rutile-phase TiO2 with 1 substitutional Sn on the Ti sublattice per 8-formula-unit supercell, P1 film, (101) orientation, epitaxially clamped to MoO2
functional: r²SCAN+rVV10
remark: not checked against measurements; for one orientation of the dopants
average length of the bonds to titanium: 1.952 Å
shortest Ti–X bond (X = any bonded atom): 1.854 Å
effective coordination number of Ti: 5.4
maximum titanium offset with respect to its site in the ideal structure: 0.22 Å
average length of the bonds to tin: 2.067 Å
shortest Sn–X bond (X = any bonded atom): 2.036 Å